Calculated properties

compound & space group & case & method & remark & result \\
\hline
AuAl & P2_1/m, No. 11 & Cl(i) center, with one Au atom displaced from its lattice site, β = 92° & PBEsol + defect scattering theory & not checked against measurements; less reliable, as a host atom has left its site; may depend on the cell's size & orientationally averaged specific residual resistivity (dilute limit) 29.3 μΩ cm per at.% \\
ZrAl & Cmcm, No. 63 & C(i)–Va(Zr) & r²SCAN + defect scattering theory & not checked against measurements; only metastable, as the same atoms are lower as a pair & orientationally averaged specific residual resistivity (dilute limit) 51.4 μΩ cm per at.%; a-axis residual resistivity per atomic percent in the dilute limit 22.4 μΩ cm per at.%; b-axis residual resistivity per atomic percent in the dilute limit 74.0 μΩ cm per at.%; specific residual resistivity along the c axis (dilute limit) 57.8 μΩ cm per at.% \\